Calculated properties

tetragonal zirconium nickel silicide (ZrNi$_2$Si$_2$) (space group I4/mmm, No. 139), Si-site Ga, x_Ga = 5.56%
functional: DFT-PBEsol
density of states within about 0.4 eV of the Fermi level: 0.616 states/eV per atom

SnSbAs2 (space group R3m), Al substituting for Sn, 1 in 7
functional: vdW-DF2
density of states within about 0.4 eV of the Fermi level: 0.486 states/eV per atom

CaAuF4 (space group I4/mcm), neutral Ca-on-Au antisite, 24-atom cell
functional: r2SCAN+D3(BJ)-ATM+SOC
remark: doubtful: the average over energy may be far from the value at the Fermi level itself, and can even change the other way
density of states within about 0.4 eV of the Fermi level: 0.335 states/eV per atom

tetragonal Ta-Cr compound Ta$_3$Cr (space group P4/mmm, No. 123), neutral Ta-on-Cr antisite defect, 32-atom supercell
functional: DFT-HSE06
density of states within about 0.4 eV of the Fermi level: 0.950 states/eV per atom

orthorhombic Ca-Ag-Al compound Ca$_5$Ag$_2$Al (space group Fmmm, No. 69), neutral Al vacancy defect, 32-atom supercell
functional: HSEsol
density of states within about 0.4 eV of the Fermi level: 0.568 states/eV per atom

orthorhombic V$_3$SiC (space group Cmcm, No. 63), C-site N, 1 in every 6 substituted
functional: DFT-PBEsol
density of states within about 0.4 eV of the Fermi level: 0.642 states/eV per atom

monoclinic Sc$_4$Ir$_2$CuAgAl$_8$ (space group Cm, No. 8)
functional: rMS-RPBEl
density of states within about 0.4 eV of the Fermi level: 0.423 states/eV per atom

tetragonal Nb-V-Pt compound NbV$_4$Pt$_5$ (space group P4/mmm, No. 123), Pt-site Fe (site 3 of 3), x_Fe = 10%
functional: DFT-r2SCAN
density of states within about 0.4 eV of the Fermi level: 0.797 states/eV per atom

trigonal HfCo$_6$Ge$_4$Si$_2$ (space group P312, No. 149), Ge-site Ga (site 1 of 3), 1 in every 12 substituted
functional: OFR2
remark: doubtful: the cells may differ in a second way, such as a distortion that only some of them made, so their differences needn't come from the stated change
density of states within about 0.4 eV of the Fermi level: 0.589 states/eV per atom

tetragonal rubidium platinum oxide (Rb$_3$PtO$_4$) (space group I4/mmm, No. 139)
functional: r2SCAN+rVV10
density of states within about 0.4 eV of the Fermi level: 0.940 states/eV per atom

tetragonal Nb-Pd compound Nb$_4$Pd$_5$ (space group I4/mmm, No. 139), neutral Nb vacancy defect, 27-atom supercell
functional: DFT-HSE06
density of states within about 0.4 eV of the Fermi level: 0.602 states/eV per atom

Ti4Ni2O (space group Fd-3m), F substituting for O, 1 in 4
functional: DFT-HSE06
density of states within about 0.4 eV of the Fermi level: 0.350 states/eV per atom
spin polarisation near the Fermi level: 19.73 %
net spin moment of the cell: 14.47 μB
largest spin moment on one atom: 0.618 μB

rhombohedral Nb-Cr-Ru compound Nb$_2$CrRu$_3$ (space group R-3m, No. 166)
functional: DFT-PBEsol
density of states within about 0.4 eV of the Fermi level: 1.059 states/eV per atom

tetragonal strontium niobium oxide (Sr$_4$Nb$_3$O$_{10}$) (space group I4/mmm, No. 139), Sr-site Ba (9-fold site), 1 in every 8 substituted
functional: DFT-r2SCAN
density of states within about 0.4 eV of the Fermi level: 0.257 states/eV per atom

Pb2Sn3HgTe6 (space group P-1), Sb substituting for Pb, 1 in 6
functional: DFT-r2SCAN
remark: doubtful: the cells may differ in a second way, such as a distortion that only some of them made, so their differences needn't come from the stated change
density of states within about 0.4 eV of the Fermi level: 0.226 states/eV per atom

tetragonal palladium zinc tin germanide (Pd$_4$Zn$_2$SnGe) (space group P4/mmm, No. 123), Zn-site Cd (8-fold site), 1 in every 8 substituted
functional: DFT-r2SCAN
density of states within about 0.4 eV of the Fermi level: 0.366 states/eV per atom

Zr2PtPdCu2In2 (space group P-4m2), neutral Zr-on-Pd antisite, 32-atom cell
functional: optB88-vdW
density of states within about 0.4 eV of the Fermi level: 0.548 states/eV per atom

tetragonal Ir-Cu-Al compound IrCu$_2$Al$_9$ (space group P4/mmm, No. 123), neutral Al-on-Cu antisite defect, 48-atom supercell
functional: DFT-HSE06
density of states within about 0.4 eV of the Fermi level: 0.288 states/eV per atom

orthorhombic Ir-In compound IrIn$_3$ (space group Cmcm, No. 63), In-site Sn (3-fold site), 1 in every 18 substituted
functional: r2SCAN+SOC
density of states within about 0.4 eV of the Fermi level: 0.365 states/eV per atom

monoclinic Fe-Pd-Cu compound FePd$_3$Cu (space group C2/m, No. 12)
functional: DFT-r2SCAN
density of states within about 0.4 eV of the Fermi level: 0.640 states/eV per atom
spin polarisation near the Fermi level: -37.91 %
largest spin moment on one atom: 3.227 μB

monoclinic indium gallium antimonide (InGa$_2$Sb$_3$) (space group C2, No. 5), In-site Mg, 1 in every 6 substituted
functional: DFT-r2SCAN
density of states within about 0.4 eV of the Fermi level: 0.348 states/eV per atom

tetragonal La-Y-Al compound LaY$_5$Al$_4$ (space group P4/mmm, No. 123), neutral Al vacancy defect (site 1 of 2), 40-atom supercell
functional: r2SCAN+SOC
density of states within about 0.4 eV of the Fermi level: 0.669 states/eV per atom

TiSn3S5Se3 (space group P1), neutral S vacancy (site 5 of 5), 24-atom cell
functional: r2SCAN+D3(BJ)
density of states within about 0.4 eV of the Fermi level: 0.127 states/eV per atom

Ti6Ru7Al16 (space group Fm-3m), neutral Ru vacancy (site 2 of 2), 29-atom cell
functional: DFT-HSE06
density of states within about 0.4 eV of the Fermi level: 0.454 states/eV per atom